Simulation summary

Task: estimate the DD-RSH-CAM + a hydrogenic model with r2SCAN's band mass result for Gd on Mg's site in MgZn7Se8 in F-43m (an ordered alloy) (remark: this method missed its lab check; 4f levels left out).
Answer: (+/0) CTL above the VBM 3.18 eV and (+/0) CTL below the CBM 0.02 eV

Task: estimate the DFT (r2SCAN) result for Ge on Al's site next to Zn on Al's site in wurtzite AlN in P63mc (in its lowest form at each charge) (remark: the pair may not be bound; not checked against measurements).
Answer: (0/2−) CTL above the VBM 4.56 eV, pressure coefficient of the (0/-2) charge transition level with respect to the valence band edge 29 meV/GPa and pressure derivative of the (0/-2) level depth below the conduction-band minimum 13 meV/GPa

Q: What does DD-r2SCAN give for Co on Si's site in 3C-SiC in F-43m (net spin 4 μB at charge -1 and 3 μB at charge -2) (remark: the spin is unsure)?
A: The (−/2−) CTL above the VBM is 2.12 eV and the (−/2−) CTL below the CBM is 0.49 eV.

Q: What does DD-r2SCAN give for the (Nb_{Hf} + Si_{Hf}) complex in m-hafnium oxide (energetically preferred configuration in each charge state) (remark: its two charges lie on unlike sites or axes; not checked against measurements)?
A: The (0/−) CTL above the VBM is 4.80 eV, the pressure coefficient of the (0/-1) charge transition level with respect to the valence band edge is -18 meV/GPa and the pressure derivative of the (0/-1) level depth below the conduction-band minimum is 26 meV/GPa.

Task: estimate the HISS result for the (Be_{Ga} + V_{Ga}) complex in wurtzite gallium nitride in P63mc, hexagonal (spin-polarized, total moment 2 μB at charge state +2 and 1 μB at charge state +1) (remark: the same atoms are lower as another defect; this method missed its lab check).
Answer: (2+/+) CTL above the VBM 1.05 eV and (2+/+) CTL below the CBM 3.01 eV

Task: estimate the r2SCAN with HSE06 band edges result for a Pd_{i} center in ordered Hf0.5Zr0.5O2 in Cmmm, orthorhombic (remark: a lower state may be missing; less sure for a partly filled d or f shell; an unsure finite-size correction; the host's gap may be too narrow).
Answer: (4+/3+) CTL above the VBM 1.38 eV and (4+/3+) CTL below the CBM 3.91 eV

Q: What does HSEsol give for the (Ge_{Al} + Mg_{Al}) complex in alpha-alumina in R-3c, rhombohedral (energetically preferred configuration in each charge state) (remark: not checked against measurements)?
A: The (+/0) CTL above the VBM is 0.15 eV, the pressure coefficient of the (+1/0) charge transition level with respect to the valence band edge is -8 meV/GPa and the pressure derivative of the (+1/0) level depth below the conduction-band minimum is 58 meV/GPa.

Task: estimate the DFT (r2SCAN) result for a Rh_{Mg} center in magnesium oxide (MgO) in Fm-3m, cubic (energetically preferred configuration in each charge state) (remark: not checked against measurements).
Answer: (+/0) CTL above the VBM 3.05 eV, pressure coefficient of the (+1/0) charge transition level with respect to the valence band edge 17 meV/GPa and pressure derivative of the (+1/0) level depth below the conduction-band minimum 44 meV/GPa